Simulation summary

zinc-blende BP in No. 216, molybdenum on the boron site, at the chemical-potential limit giving the lowest formation energy, Δμ(Mo) = -0.75 eV, Δμ(B) = -0.3 eV (elemental references) | r2SCAN with HSE06 band edges (remark: not converged with the cell's size; not checked against measurements) | formation energy (charge +2, Fermi level at VBM): 5.13 eV | formation energy (charge +1, Fermi level at VBM): 4.61 eV | formation energy (charge 0, Fermi level at VBM): 5.46 eV | formation energy (charge -1, Fermi level at VBM): 6.90 eV | energy of defect formation with the Fermi level at the gap centre: 5.46 eV
NH$_{2}$/H-terminated AlN(10-10), with one NH$_{2}$ per surface Al and one H per surface N, reaction N-H* + Hf(NMe2)4 → N-Hf(NMe2)3* + HNMe2 (first ligand exchange), cell cross-section 0.93 nm² parallel to the surface | transition-state theory on rev-vdW-DF2//r2SCAN+rVV10 (remark: r2SCAN+rVV10 missed its lab check on barriers; a higher saddle may lie on the way; crowded by its periodic images) | log10 k (s⁻¹) for barrier crossing from the adsorbed state, 100 °C: 3.7 | log10 k (s⁻¹) for barrier crossing from the adsorbed state, 200 °C: 5.6 | log10 k (s⁻¹) for barrier crossing from the adsorbed state, 300 °C: 6.9 | log10 k (s⁻¹) for barrier crossing from the adsorbed state, 400 °C: 7.8
baddeleyite-type HfO$_{2}$, tellurium on the oxygen site, 3-fold Hf-coordinated O site, mean distance 2.08 Å, total magnetic moment 1 μB for q = +3 and 0 μB for q = +2, metastable configuration for q = +3 | HISS (remark: it has rearranged away from the named sites; one charge is never the lowest (negative U); such values missed their lab check) | full width at half maximum of the emission band at 0 K for electron capture at charge +3: 0.54 eV
CH$_{3}$CH(CH$_{2}$)CH$_{3}$ adsorbed on the Al-terminated Al$_{3}$Ta(110) surface | rev-vdW-DF2 | d$_{min}$(C–Al), adsorbate C to surface Al: 2.02 angstrom | adsorbate C–C bond length: 1.53 angstrom
gas-phase dissociation TMCTS → C4H15O4Si4 (SMILES C[Si]1O[SiH](C)O[SiH](C)O[SiH](C)O1) + H, parent molecule: 2,4,6,8-tetramethylcyclotetrasiloxane | ωB97M-V//ωB97X-D3(BJ) (remark: not checked against measurements) | BDE at 0 K: 4.09 eV
Sc(CH3NC(CH3)NCH2)(Me-amd) adsorbed on Sc/Si-terminated ScSi(010) (axes c < a < b), Me-amd: N,N'-dimethylacetamidinate | r2SCAN+rVV10//rev-vdW-DF2 (remark: the same calculation in rev-vdW-DF2 missed its lab check) | formation energy relative to Sc(s), CH$_{4}$(g), NH$_{3}$(g) and H$_{2}$(g): 4.57 eV
clean NiSi(010) (Pnma setting, b the shortest axis), surface Ni atom (bonded to H and 4 Si, and to Si of the adsorbate; 0.2 Å above the adsorbate-free surface's top heavy atom; one of 2 alike) beside intact adsorbed Si2H6, 0.89 nm⁻² coverage | RPBE ΔSCF on r2SCAN+rVV10 geometries (remark: its lab check passed, but had no case like this; the thin slab distorts; the surface is metastable, as it has a lower form; at best metastable, as a reacted form is lower) | Ni 2p3/2 binding energy shift relative to the substrate peak: -0.25 eV
amorphous oxide of Ga and Zn in the atomic ratio 1:5, O atom (bonded to 4 Zn; 3.07 Å from the defect) at interstitial H (charge -1; as H on metal; nearest metals Zn at 1.7 Å, Zn at 1.8 Å, Zn at 2.6 Å, Zn at 3.3 Å and Zn at 3.3 Å) | r2SCAN meta-GGA (remark: such values missed their lab check; a learned potential made the glass; usually not the lowest form at this charge) | NQCC C_Q for ¹⁷O: 2.74 MHz | η$_{Q}$: 0.64
bare TiSi$_{2}$(001) in the C54 phase, reaction MoF6 → MoF5* + F* (with further changes of bonds), cell footprint 1.57 nm² | r2SCAN+rVV10 (remark: not checked against measurements; other bonds change too; the slab has a lower form) | ΔE, separated reactants → adsorbed products: -5.34 eV
(001)Si/Al$_{2}$O$_{3}$ structure, Al atom (bonded to 5 O at 1.79 to 2.04 Å; 1.9 Å into the amorphous Al2O3 from the interface) in a stack | HSE06 hybrid DFT (remark: one small model of the interface) | ground-state intrinsic atomic orbital (IAO) charge on the aluminum atom: 1.35 e
amorphous SiO$_{2}$ surface with OH at an areal density of 4.1 nm⁻², N atom (in C8H25MoN4; bonded to H, 2 C and Mo) of reacted Mo(NMe2)4 (turned into C8H25MoN4 (with H from the slab, on O)), 0.69 nm⁻² coverage | r2SCAN ΔSCF on r2SCAN+rVV10 geometries (remark: its lab check passed, but had no case like this; one small patch, and a learned potential made the glass; the surface is metastable, as it has a lower form; other products may be lower) | N 1s core ionization energy (relative to the vacuum level of the surface with no adsorbate, calibrated using one experimental peak): 404.91 eV
gas-phase reaction [AlH2(OiPr)]2 → 2 AlH2(OiPr) | a collision-limit estimate on r2SCAN-D4//PBE0-D3(BJ) (remark: not checked against measurements) | upper bound on log10(k∞/s⁻¹) at 200 °C: -7.8 | upper bound on log10(k∞/s⁻¹) at 300 °C: -2.8 | upper bound on log10(k∞/s⁻¹) at 400 °C: 0.7
Ru in No. 194, free-standing (11-20) slab, 1.22 nm thick,, thickness of 9 atomic planes | r2SCAN meta-GGA (remark: magnetic here, unlike the bulk, perhaps spuriously; functionals differ widely on its moments) | highest atom-resolved magnetic moment: 0.98 μ_B | lowest signed atom-resolved magnetic moment (positive along the largest moment): -0.02 μ_B | net total of the atom-resolved magnetic moments (18-atom cell): 3.84 μ_B
hexagonal GaN, arsenic–vacancy defect pair (As$_{N}$–V$_{N}$), charge +1, atom: Ga with 2 N at 1.96 Å, 1 As at 2.28 Å and 1 Ga at 2.69 Å, 1.7 Å from the defect | r2SCAN ΔSCF (remark: such values missed their lab check, which had only other elements) | Ga 2p binding energy shift with respect to the pristine bulk: 0.33 eV | initial-state contribution to the Ga 2p core-level shift relative to the perfect crystal: 0.90 eV | screening contribution to the Ga 2p binding-energy shift with respect to the pristine crystal: -0.57 eV
β-Si$_{3}$N$_{4}$, zirconium on the silicon site, charge -1, spin 1/2, about Cs symmetry, nucleus: Si with 4 N at 1.67 to 1.74 Å, 3.25 Å from the atom with the most spin | PBEsol on HSE06 geometries | integrated spin magnetization in the atom's Voronoi volume: 0.005 electrons
Ti-site-substituted SrTiO$_{3}$ in the perovskite structure (5 Hf per 8 f.u.), single stress-free SQS cell, P1 | r2SCAN+rVV10 (remark: not checked against measurements) | fractional contribution of oxygen to the valence band edge: 0.97 | Ti contribution to the conduction band minimum: 0.83 | O contribution to the conduction band minimum: 0.08 | Hf contribution to the conduction band minimum: 0.07
O at the Σ7 (321)[-111] symmetric tilt grain boundary in fcc Ir, one solute atom per 0.83 nm² | DFT (PBEsol) (remark: only its sign in r2SCAN was checked against measurements) | Rice-Wang change in cleavage work per impurity atom (negative when embrittling), impurity left in place on cleavage: -2.19 eV
gaseous Co(SiCl3)(CO)2, name: dicarbonyl(trichlorosilyl)cobalt | ωB97X-D3(BJ) (remark: a ground state's spin is unsure) | Co–Si interatomic distance: 2.287 angstrom | shortest Co–C bond length (central atom to ligand): 1.893 angstrom | largest Co–C separation between centre and ligand: 1.899 angstrom | C–Co–C angle: 105 deg | smallest C–Co–Si valence angle: 99 deg | largest angle subtended at Co by C and Si: 152 deg
InGaZnO$_{4}$ in No. 10, gallium vacancy, ordered cation arrangement, net magnetization 0 μB (q = -1), 1 μB (q = -2), local-minimum rather than ground-state structure for q = -1 | r2SCAN meta-GGA (remark: one charge is never the lowest (negative U); the same atoms are lower as another defect; a lower electronic state was found; less sure for a partly filled level; such values missed their lab check) | reorganisation energy λ for q = -1, starting at the q = -2 equilibrium geometry: 0.31 eV | Huang–Rhys factor on the q = -1 potential energy surface, starting from the q = -2 structure: 5.6 | effective vibrational energy ħΩ of the charge -1 state along the -1/-2 configuration coordinate: 25 meV | reorganisation energy λ for q = -2, starting at the q = -1 equilibrium geometry: 0.32 eV | Huang–Rhys factor on the q = -2 potential energy surface, starting from the q = -1 structure: 5.9 | effective vibrational energy ħΩ of the charge -2 state along the -1/-2 configuration coordinate: 28 meV
heavily hafnium-doped SnO$_{2}$ (P42/mnm) with 3.12% tin-site substitution (8.6×10²⁰ cm⁻³), periodic dopants in the neutral charge state, lattice vectors of the r2SCAN-relaxed undoped host, spin-orbit effects omitted | LAK on r2SCAN geometries (remark: not checked against measurements) | v$_{doped}$/v$_{undoped}$ (conduction band velocity, supercell folding corrected, at the filling level for one electron per dopant): 0.98 | retained spectral weight (unfolded conduction band, at the level for 1 electron/dopant): 97 % | Hf contribution to the conduction band at the energy reached by filling it with one electron per dopant: 0.4 % | host CB weight on the substitution site before doping (at E$_{F}$ for one electron per dopant): 1.8 %
Si2H6 adsorbed on Si-terminated MnP-type RhSi(011) (axes b < a < c) | detailed balance with unit sticking on optB88-vdW//rev-vdW-DF2 (remark: the same calculation in rev-vdW-DF2 missed its lab check on binding energies; some starts fell apart, so it may be short-lived) | desorption rate constant at 200 °C, log10(k/s⁻¹): 9.3 | desorption rate constant at 300 °C, log10(k/s⁻¹): 10.7 | desorption rate constant at 400 °C, log10(k/s⁻¹): 11.6
a Ge vacancy near the interface of SiO2 on Si0.75Ge0.25(001) strained to Si, 0.5 Å into the Si0.75Ge0.25 from interface 1, at a site bonded to 1 Ge + 3 Si | r2SCAN meta-GGA (remark: one site in one model; includes a wider rearrangement of the stack; a lower state of another sort isn't counted; the same calculation in HSE06 missed its lab check) | Hubbard U of the defect level, U_eff, with q = -1 as the middle charge state: 0.12 eV
the gas-phase ion-pair formation e⁻ + GaCl3(AsH3) → GaCl2(AsH3)⁺ + Cl⁻ + e⁻ | B2GP-PLYP-D3(BJ)//ωB97X-D3(BJ) (remark: not checked against measurements) | reaction threshold energy from thermochemistry at 0 K: 7.52 eV
gaseous Bi(OH)2, name: dihydroxobismuth | ωB97M-V without VV10//ωB97X-D3(BJ) | electric dipole moment: 1.32 D